Calculated properties

Ca4BiTe2Br (space group I4/mmm)
functional: PBEsol0
remark: without LO-TO splitting
highest optical phonon frequency at Γ: 187 cm-1

GaIn2Cd3P3Se3 (space group Cm, monoclinic), ε_biax = -0.8% in the (010) plane
functional: HSE06
lowest optical phonon frequency at Γ (imaginary shown as negative): 46.76 cm-1

LuH2Br (space group R-3m, rhombohedral)
functional: optPBE-vdW
calculated minimum vertical band gap: 2.068 eV

NiMn (space group R-3m)
functional: r²SCAN
remark: without LO-TO splitting
highest optical phonon frequency at Γ: 275 cm-1